Computed values

Compound  Space group  Case  Method  Remark  Result
FrLiHgS2  I-4m2  -  hybrid DFT (HSE06)  -  computed lowest direct bandgap 2.061 eV
VMo2P3  R32, #155  -  DFT (PBEsol)  -  V/N 13.8 A^3/atom
MoVCu2Ge4  P4mm, #99  -  PET-OMAD-S (machine-learned potential)  -  bulk modulus B 150 GPa
Ba4PoTe3  Pm-3m, #221  +2.4% biaxial strain in (001), no Poisson relaxation  DFT (r2SCAN)  -  low-frequency dielectric constant 13.0
Sr2ThCu2S5  C2/m, #12  -  SG4  -  vt (polycrystal) 2.340 km s⁻¹; Debye temperature (elastic) 279.4 K
TiHfTaGe6  P2, #3  under 1.5 GPa  DFT (r2SCAN)  without LO-TO splitting  highest phonon wavenumber at q = 0 (without LO–TO splitting) 281 cm-1
Ag4Pt2GaSi  P-6m2, #187  -  PET-OMAD-S (machine-learned potential)  -  Hill shear modulus 31.57 GPa; Hill Young's modulus EH 87.63 GPa; elastic constant C11 190.9 GPa; elastic constant C12 151.7 GPa; elastic constant C13 93.93 GPa; elastic constant C33 149.0 GPa
rock-salt tin(II) telluride  Fm-3m, #225  uniaxially strained by +3% along [110]  BEEF-vdW  -  ΔE vs. the undeformed cell 4.465 meV/atom; axial stress under uniaxial loading (tensile positive) 1.404 GPa